Computed values

- tetragonal ordered LiCl0.5Br0.5 (P-4m2), neutral bromine vacancy (V_Br), 32 atoms/cell: r2SCAN net spin moment of the cell 0.999 μB, largest spin moment on one atom 0.007 μB
- monoclinic Pb6SnSe4Te3 (Cm), neutral antisite selenium on the lead sublattice (Se_Pb) (site 4 of 6), 42 atoms/cell: PBEsol (remark: doubtful: the moment doesn't fit the electron count, so bands are partly filled on this k-mesh) net spin moment of the cell 0.884 μB, largest spin moment on one atom 0.246 μB
- Ga2Al3N5 (I-4m2), neutral Ga vacancy, 50-atom cell: TASK net spin moment of the cell 2.998 μB, largest spin moment on one atom 0.567 μB
- orthorhombic CaCu2O4 (Pmna), zinc incorporated on the copper sublattice (Zn_Cu), 1-in-8 replacement: r2SCAN net spin moment of the cell 1 μB, largest spin moment on one atom 0.212 μB
- L12 FePd3, rhodium incorporated on the iron sublattice (Rh_Fe), 1-in-8 replacement: PBEsol (remark: doubtful) net spin moment of the cell 31.38 μB
- InVO4-III, sodium incorporated on the indium sublattice (Na_In), 1-in-6 replacement: PBEsol net spin moment of the cell 2 μB, largest spin moment on one atom 0.117 μB
- trigonal LiRuF6 (P312), neutral xenon interstitial defect (Xe_i), 24 atoms/cell: MS-B86bl net spin moment of the cell 6.999 μB, largest spin moment on one atom 2.087 μB
- orthorhombic Fe2Pd3Ni3 (Pmmm), neutral antisite nickel on the palladium sublattice (Ni_Pd) (next to 4 Fe, 6 Ni and 2 Pd), 32 atoms/cell: HSE06 net spin moment of the cell 41.55 μB, largest spin moment on one atom 3.618 μB
- X1-Gd2SiO5, antimony incorporated on the silicon sublattice (Sb_Si), 1-in-4 replacement: PBEsol net spin moment of the cell 57 μB, largest spin moment on one atom 6.866 μB
- monoclinic Rb2KTlI4 (P2/m), neutral lithium interstitial defect (Li_i), 32 atoms/cell: r²SCAN+D3(BJ) net spin moment of the cell 1 μB, largest spin moment on one atom 0.224 μB
- AsS2 (P21), Zn substituting for As (site 3 of 4), 1 in 8: rVV10 net spin moment of the cell 1 μB, largest spin moment on one atom 0.205 μB
- triclinic Cr3AgO8 (P-1), neutral chromium vacancy (V_Cr) (4-fold site), 36 atoms/cell: PBEsol net spin moment of the cell 3 μB, largest spin moment on one atom 1.027 μB
- orthorhombic Rb2CoNi2S4 (Fmmm), neutral cobalt vacancy (V_Co), 36 atoms/cell: r2SCAN net spin moment of the cell 4.998 μB, largest spin moment on one atom 1.432 μB
- elpasolite Cs2NaLaCl6 (Fm-3m), neutral Cs vacancy, 30-atom cell: PBEsol (remark: doubtful: the moment doesn't fit the electron count, so bands are partly filled on this k-mesh) net spin moment of the cell 0.504 μB, largest spin moment on one atom 0.030 μB
- YAlO3 (Pnma), Mo substituting for Al, 1 in 8: mTASK net spin moment of the cell 3 μB
- tetragonal CuIn5S4Se4 (P-42m), neutral antisite selenium on the indium sublattice (Se_In) (next to 4 Se), 28 atoms/cell: HSE06 (remark: doubtful) net spin moment of the cell 0.000 μB, largest spin moment on one atom 0.000 μB
- pyrochlore KNbO3, zirconium incorporated on the niobium sublattice (Zr_Nb), 1-in-8 replacement: r2SCAN net spin moment of the cell 1 μB, largest spin moment on one atom 0.062 μB
- SrZn2F6 (P-31m), neutral F vacancy, 27-atom cell: r²SCAN+D4 net spin moment of the cell 1 μB, largest spin moment on one atom 0.082 μB
- cubic RbK2IrH6 (Fm-3m), neutral hydrogen vacancy (V_H), 30 atoms/cell: LDA (remark: doubtful: the moment doesn't fit the electron count, so bands are partly filled on this k-mesh) net spin moment of the cell 0.870 μB, largest spin moment on one atom 0.305 μB
- tetragonal YGaAl6N8 (P-42m), neutral aluminum vacancy (V_Al) (site 2 of 3), 32 atoms/cell: PBEsol net spin moment of the cell 3 μB, largest spin moment on one atom 0.427 μB
- trigonal PbBAsO5 (P3_1), neutral boron interstitial (B_i), 24 atoms/cell: PBEsol net spin moment of the cell 1 μB, largest spin moment on one atom 0.259 μB
- NaMgCuF6 (P312), neutral Cu interstitial, 27-atom cell: PBEsol+U+D3(BJ) (remark: doubtful) net spin moment of the cell 1 μB, largest spin moment on one atom 1.013 μB
- orthorhombic ordered InP0.75As0.25 (I2_12_12_1), neutral arsenic vacancy (V_As), 32 atoms/cell: TASK (remark: doubtful: the moment doesn't fit the electron count, so bands are partly filled on this k-mesh) net spin moment of the cell 0.561 μB, largest spin moment on one atom 0.063 μB
- tetragonal BeCdO2 (I-42d), nitrogen incorporated on the oxygen sublattice (N_O), 5% N-doped: r2SCAN net spin moment of the cell 1 μB, largest spin moment on one atom 0.536 μB
- trigonal CsScCdBr6 (P312), selenium incorporated on the bromine sublattice (Se_Br), 1-in-18 replacement: vdW-DF2 net spin moment of the cell 1 μB, largest spin moment on one atom 0.478 μB
- tetragonal ordered Ge0.5Si0.5O2 (P-42_1m), neutral silicon vacancy (V_Si), 24 atoms/cell: LDA (remark: doubtful: the moment doesn't fit the electron count, so bands are partly filled on this k-mesh) net spin moment of the cell 3.113 μB, largest spin moment on one atom 0.543 μB
- monoclinic K2NaInP2 (C2/c), neutral phosphorus interstitial (P_i), 24 atoms/cell: LDA (remark: doubtful) net spin moment of the cell 0.000 μB, largest spin moment on one atom 0.000 μB
- trigonal Li2SrSe2 (P-3m1), neutral strontium interstitial (Sr_i), 30 atoms/cell: HSE06 (remark: doubtful) net spin moment of the cell 0.500 μB, largest spin moment on one atom 0.012 μB
- rhombohedral Ga3VO7 (R3m), titanium incorporated on the gallium sublattice (Ti_Ga), 1-in-9 replacement: PBEsol net spin moment of the cell 0.999 μB, largest spin moment on one atom 0.690 μB
- orthorhombic NaTaO3 (Cmcm), neutral antisite tantalum on the sodium sublattice (Ta_Na) (4-fold site), 40 atoms/cell: r2SCAN (remark: doubtful: the moment doesn't fit the electron count, so bands are partly filled on this k-mesh) net spin moment of the cell 1.778 μB, largest spin moment on one atom 1.306 μB
- rhombohedral ordered In0.875Al0.125P0.75As0.25 (R3m), neutral phosphorus vacancy (V_P) (site 6 of 6), 48 atoms/cell: r2SCAN (remark: doubtful) net spin moment of the cell 0.333 μB, largest spin moment on one atom 0.040 μB
- gamma-WO3, scandium incorporated on the tungsten sublattice (Sc_W) (site 1 of 2), 1-in-8 replacement: AM05 (remark: doubtful) net spin moment of the cell 0.002 μB, largest spin moment on one atom 0.001 μB